First-principles data

SevenNet-l3i5 (machine-learned potential) predicts that GaIrO<sub>4</sub> (space group I4<sub>1</sub>md, no. 109) has a bulk modulus of 213 GPa. DFT-PBEsol predicts that YCuGa5 (space group P4/mmm) has a bulk modulus of 81 GPa. MACE-MPA-0 (machine-learned potential) predicts that SnHfO3 (space group Pm-3m) has a bulk modulus of 165 GPa. DFT-PBEsol predicts that C<sub>5</sub>Nb<sub>2</sub>Si<sub>2</sub>Ta (space group P3m1, no. 156) has a bulk modulus of 210 GPa. MACE-MPA-0 (machine-learned potential) predicts that ordered Cd<sub>0.625</sub>Mg<sub>0.375</sub>Se<sub>0.5</sub>Te<sub>0.5</sub> (space group R3m, no. 160) has a bulk modulus of 38 GPa. DFT (LDA) predicts that ordered HgS<sub>0.5</sub>Se<sub>0.5</sub> (space group I-42d, no. 122) has a bulk modulus of 62 GPa. PET-OMat-S (machine-learned potential) predicts that Ti4AuInN2 (space group P-6m2) has a bulk modulus of 146 GPa. MACE-MPA-0 (machine-learned potential) gives Cr<sub>5</sub>Pb (space group Cmmm, no. 65) a bulk modulus of 126 GPa. DFT-HSE06 gives HfIrMoZr (space group F-43m, no. 216) a bulk modulus of 199 GPa. rVV10 gives AlSnTe3 (space group P-31m) a bulk modulus of 27 GPa. DFT-PBEsol gives BaCu<sub>2</sub> (space group P6/mmm, no. 191) a bulk modulus of 46 GPa. DFT-PBEsol gives CdSnTeO6 (space group P312) a bulk modulus of 118 GPa. DFT (LDA) predicts that Nowotny–Juza LiNZn has a bulk modulus of 141 GPa. DFT-PBEsol gives Ba<sub>2</sub>O<sub>6</sub>PSb (space group Fm-3m, no. 225) a bulk modulus of 153 GPa. PET-OMAD-S (machine-learned potential) predicts that ordered W<sub>0.75</sub>Mo<sub>0.25</sub> (space group P4/mmm, no. 123) has a bulk modulus of 287 GPa. MACE-MPA-0 (machine-learned potential) gives BNbNi (space group P-62m, no. 189) a bulk modulus of 222 GPa. MACE-MPA-0 (machine-learned potential) gives ordered Pb<sub>2</sub>CdSe<sub>0.5</sub>S<sub>1.5</sub>Te (space group Cm, no. 8) a bulk modulus of 44 GPa. DFT-PBEsol gives ordered Mg<sub>0.5</sub>Hg<sub>0.5</sub>GeAs<sub>1.5</sub>P<sub>0.5</sub> (space group P1, no. 1) a bulk modulus of 61 GPa. DFT-PBEsol gives At<sub>2</sub>Cs<sub>2</sub>KNaO (space group Immm, no. 71) a bulk modulus of 13 GPa. DFT-r2SCAN gives AsGdNi (space group P6<sub>3</sub>/mmc, no. 194) a bulk modulus of 114 GPa. DFT-HSE06 predicts that Cr6AlGaN2 (space group Fm-3m) has a bulk modulus of 262 GPa. DFT-PBEsol gives Ga4InN5 (space group Immm) a bulk modulus of 215 GPa. DFT-HSE06 predicts that Ir2AgAuSn8 (space group I4/mmm) has a bulk modulus of 89 GPa. Stillinger-Weber (force field) predicts that ordered Hg<sub>0.25</sub>Zn<sub>0.75</sub>Se<sub>0.75</sub>Te<sub>0.25</sub> (space group Pmm2, no. 25) has a bulk modulus of 66 GPa.